DFT results

| Crystal | System | Theory | Remark | Result |
|---|---|---|---|---|
| a free-standing (011) film of 8 cation layers cut from polar orthorhombic (Pca21) Hf0.5Zr0.5O2 | polar axis c, Hf and Zr in alternate planes, with 1 × (3 O replaced by 2 N) on each face per 37 Å² cell | HSE06 on r2SCAN+rVV10 geometries | not checked against measurements; includes the effect of the field from its faces' net charge | excess energy per surface area (mean of both faces, relative to the crystal and free NH3 and H2O at 0 K) 3.193 J/m²; energy relative to the bulk monoclinic (P21/c) phase and free NH3 and H2O at 0 K 1000.1 meV per cation |
| a free-standing (001) film of 6 cation layers cut from polar orthorhombic (Pca21) HfO2 | polar axis c, at -3% biaxial strain, bare, faces named by its polarization as cut | LDA on r2SCAN+rVV10 geometries | not checked against measurements; the film left that phase as it relaxed, and what it became depends on the search | excess energy per surface area (mean of both faces, relative to the equally strained crystal) 1.925 J/m²; energy relative to the bulk monoclinic (P21/c) phase without strain 594.1 meV per cation; vacuum level at the polarization's positive face minus that at its negative face -0.01 eV |
| a free-standing (111) film of 2 cation layers cut from polar orthorhombic (Pca21) ZrO2 | polar axis c, with 4 H2O taken up on each face per 46 Å² cell | r2SCAN+rVV10 | not checked against measurements; includes the effect of the field from its faces' net charge | excess energy per surface area (mean of both faces, relative to the crystal and free H2O at 0 K) -0.277 J/m²; energy relative to the bulk monoclinic (P21/c) phase and free H2O at 0 K -163.3 meV per cation |